Simulation summary

Compound, Space group, System, Theory, Remark, Result
4H-SiC, -, "Ge_Si, 2b site, CN = 4 (C), d_avg = 1.89 Å", DD-RSH-CAM, -, "d_min(Ge–C), q = 0 1.95 Å; distance of the Ge atom from the lattice site, charge 0 0.00 Å"
polar o-phase (Pca21) HfO₂ (100) film with 4 layers of metal ions and vacuum on both sides, -, "polar axis along c, 2 H₂O adsorbed on each surface per 25 Å² cell", r2SCAN+rVV10, not checked against measurements; sensitive to the arrangement of H, "vacuum-level difference ΔE_vac between the two sides (absolute value) 0.00 eV; ionization energy shift with respect to the bare film (referenced to the bulk band edge, average of both faces) -2.07 eV"
low-density a-InGaZnO₄ model with ρ = 5.24 g·cm⁻³, -, "O atom (bonded to 1 In and 2 Ga; 2.84 Å from the defect) at an O vacancy (charge 0; the missing O was bonded to 2 Ga and 2 Zn; nearest metals Ga at 1.5 Å, Ga at 1.6 Å, Zn at 2.5 Å, Zn at 3.3 Å and Zn at 3.6 Å)", LAK on r2SCAN geometries, such values missed their lab check; a learned potential made the glass, oxygen-17 quadrupolar coupling C_Q 4.49 MHz
regular-density glassy SiO₂ (structure created by bond switching), -, one CH4 molecule, transition-state theory on PBE0-D3(BJ) on r2SCAN+rVV10 geometries, not checked against measurements; the glass is a bond-switching model; uncertain by an order of magnitude or more; a real film may be far more permeable, "lg P at 25 °C (permeability P in mol/(m·s·Pa), dilute permeant, median over 5 cells) -40.2; lg P at 200 °C (permeability P in mol/(m·s·Pa), dilute permeant, median over 5 cells) -31.1; lg P at 400 °C (permeability P in mol/(m·s·Pa), dilute permeant, median over 5 cells) -26.3; lg P at 900 °C (permeability P in mol/(m·s·Pa), dilute permeant, median over 5 cells) -21.5"
beta-Si₃N₄, -, "V_N–Al_Si pair, charge +1, spin 1/2, on the N site with 3 Si at a mean 1.73 Å, about Cs symmetry, nucleus: N with 3 Si at 1.69 to 1.77 Å, 1.69 Å from the atom with the most spin", DD-PBE0 on HSE06 geometries, this charge is never the stable one, isotropic part of the nitrogen-14 hyperfine tensor 14.2 MHz; ¹⁴N anisotropic hyperfine constant b (A∥ = a + 2b) 2.36 MHz; ¹⁴N nuclear quadrupole coupling constant -2.08 MHz; atomic spin population (Voronoi partitioning) 0.046 electrons
molybdenum interstitial embedded in the layer of an unsupported 2H-MoS₂ monolayer, -, -, rev-vdW-DF2, the same atoms are lower as another defect; not checked against measurements, binding energy of the free neutral atom to the sheet (positive if bound) 2.47 eV
bare Ru(0001) surface, -, "reaction acetone → C3H5O* + H* (by C-H scission), A = 1.01 nm², P = 10 Pa", transition-state theory on rev-vdW-DF2//r2SCAN+rVV10, this method missed its lab check on sticking probabilities; assumes that the H is carried off, "log10(net TOF / s⁻¹) at 150 °C, without competing reactions 4.5; log10(net TOF / s⁻¹) at 250 °C, without competing reactions 4.5; log10(net TOF / s⁻¹) at 350 °C, without competing reactions 4.2; log10(net TOF / s⁻¹) at 450 °C, without competing reactions 3.8"
NH₂ on Mo(110) at an initial Cp coverage of 1.7 nm⁻², -, slab area 1.75 × 10⁻¹⁴ cm² per cell, RPBE//rev-vdW-DF2, the same calculation in rev-vdW-DF2 missed its lab check on clean surfaces, "formation energy (reference species: NH₃(g), H₂(g)) -0.57 eV"
tetragonal (P42/nmc) HfO2 with N on 6.25% of the anion sites and compensating vacancies on 3.12% of the O sites, -, "stress-free, Hf32O58N4 cell", r2SCAN+rVV10, "this method missed its lab check; the tetragonal cell is distorted, and is tetragonal only on average", E − E_Pca2_1 19.9 meV per formula unit
the aqueous reaction Si(OH)3(CH2CH3) + HF → CH3(CH3) + SiF(OH)3, -, "undissociated molecules at 1 mol/L in pure water, no explicit solvent", DLPNO-CCSD(T)/CBS//B3LYP-D4 plus ωB97M-V/SMD solvation, checked against only a few measurements; the continuum hydrates HF too weakly, reaction Gibbs energy Δ_rG at 25 °C -142.8 kJ mol⁻¹
Si, Fd3̄m, "ordered alloy with Al substituting for 1 of 16 Si atoms, neutral Si₁₅Al supercell, space group F4̄3m, (111)[112̄] shear, all other stress components relaxed", DFT (r2SCAN), -, true shear stress τ at γ = 21% 7.24 GPa; true shear stress τ at γ = 24.5% 7.63 GPa; true shear stress τ at γ = 28% 7.96 GPa; true shear stress τ at γ = 31.5% 8.21 GPa; true shear stress τ at γ = 35% 8.19 GPa; true shear stress τ at γ = 38.5% 8.11 GPa
Os2Al3, I4/mmm, "jump of one host Al atom into a neighboring Al vacancy, 2.78 Å jump with fractional vector 0, 0, 0.2, from the 2a Al site to the 4e Al site", DFT-PBEsol, not checked against measurements, saddle-point energy relative to the initial state 2.12 eV; energy barrier for the reverse jump 0.70 eV